Calculated properties

TiMoC2 (space group P21/c)
functional: DFT (r2SCAN)
density: 6.86 g/cm³
energy above competing phases: 125 meV/atom
cohesive energy: 6.89 eV/atom
states at Fermi level: 0.42 per eV per atom

(112̄0) GdNb₃O₆ surface (space group #182)
functional: DFT (r2SCAN)
surface energy: 1.78 J/m2

HgCd₂S₃ (space group #119)
functional: r²SCAN+rVV10
density: 5.73 g/cm³
energy above competing phases: 18 meV/atom
cohesive energy: 2.68 eV/atom

Hf₃TeSe₅ (space group #157)
functional: r²SCAN+D4
density: 7.23 g/cm³
energy above competing phases: 6 meV/atom

AlSi₈As (space group #160)
functional: hybrid DFT (HSE06)
complexity factor of the electrons in HSE06: 7.7
electron mass in HSE06, in the lightest direction: 0.27 mₑ
electron mass in HSE06, in the heaviest direction: 0.42 mₑ
least vertical distance from the electrons' band to the next, near its edge, in HSE06: 0.13 eV
assured complexity factor of the electrons in HSE06: 7.7
assured density-of-states mass of the electrons in HSE06: 1.20 mₑ

ZnAlIrO₄ (space group #74)
functional: DFT (r2SCAN)
shear modulus: 80 GPa
Young's modulus: 211 GPa

rubidium niobate (space group #9)
functional: DFT (r2SCAN)
density: 4.85 g/cm³
energy above competing phases: 39 meV/atom
cohesive energy: 5.83 eV/atom

Cs₃TlI₄ (space group #229)
functional: r²SCAN+rVV10
density: 5.20 g/cm³
energy above competing phases: 22 meV/atom
cohesive energy: 2.81 eV/atom

potassium triselenide (space group #36)
functional: HSE06's gap, shifted by Allen-Heine-Cardona theory (r²SCAN) and a learned potential's expansion (of a structure that only it relaxed)
band gap at 300 K, with r2SCAN's phonons: 1.24 eV

Lu2BeO4 (space group Pnma)
functional: DFT (r2SCAN)
computed least direct gap: 4.36 eV

Hf3ZrO8 (space group P-1)
functional: hybrid DFT (HSE06)
computed least direct gap: 5.86 eV
computed band gap with spin-orbit coupling: 5.69 eV

NaTi3W2Fe2Co3As6 (space group P3m1)
functional: DFT (r2SCAN)
volume: 15.8 Å³/atom